First-principles data

## In$_{4}$SSe$_{3}$ (P6$_{3}$/mmc, hexagonal)
r2SCAN+rVV10 results
K$_{0}$: 28 GPa

## pyrite-type zinc diselenide
DFT-LDA results
K$_{0}$: 75 GPa

## LiCeZnAs2 (P3m1)
r2SCAN+rVV10 results
K$_{0}$: 65 GPa

## Ni$_{3}$Zr$_{2}$ (Fdd2, orthorhombic)
r2SCAN meta-GGA results
K$_{0}$: 157 GPa